First-principles data

transition-state theory on r2SCAN+rVV10 gives bis(cyclopentadienyl)cobalt adsorbed on amorphous SiO2 surface bearing 4.1 OH groups per nm² (1.45 nm² cell) (remark: not checked against measurements; one patch of a glass that a learned potential made; the slab has a lower form) an Arrhenius activation energy of molecular desorption at 250 °C of 0.78 eV, a lg(A/s⁻¹) for desorption of the undissociated molecule, T = 250 °C of 17.0, a log10 of the molecular desorption rate constant in s⁻¹ at 150 °C of 7.7, a log10 of the molecular desorption rate constant in s⁻¹ at 250 °C of 9.5, a log10 of the molecular desorption rate constant in s⁻¹ at 350 °C of 10.7 and a log10 of the molecular desorption rate constant in s⁻¹ at 450 °C of 11.6.